Computed values

1. amorphous Si₃N₄ substrate covered with NH₂ at 4.3 per nm² and NH at 4.3 per nm², etch step (*N)2SiF2 + HF(g) + HF(g) → (*N)SiF3 + *NH + HF(g) (HF breaking the Si-N back bond, with a second HF as the proton's relay; once the site has reacted with 1 HF), central Si with r(Si–F) = 1.59, 1.61 Å and r(Si–N) = 1.73, 1.75 Å before reaction, scissile bond 1.73 Å, A_cell = 1.16 nm²: HSE06-D3(BJ)//r2SCAN+rVV10 (remark: not checked against measurements; a proton is already shared or passed in the adsorbed state; one patch of a glass that a learned potential made; one site of one small amorphous model; the surface is metastable, as it has a lower form) E(slab with both reactants co-adsorbed) − E(slab) − ΣE(isolated molecules) -1.55 eV
2. (101) α-cristobalite SiO₂ bearing 4.9 CH₃ groups bonded to Si per nm², etch step (*O)3Si(CH3) + HF(g) + NH3(g) → (*O)2SiF(CH3) + *OH + NH3(g) (HF breaking the Si-O back bond, with NH3 as the proton's relay), periodic slab with a lateral area of 1.63 nm²: RPBE//r2SCAN+rVV10 (remark: not checked against measurements) E(slab with both reactants co-adsorbed) − E(slab) − ΣE(isolated molecules) -0.47 eV, reaction energy ΔEr (free reactants → free products) 0.31 eV, E(separated products) − E(separated reactants) at the best site found -0.07 eV, relative energy of the adsorbed product state (separated reactants = 0) 0.77 eV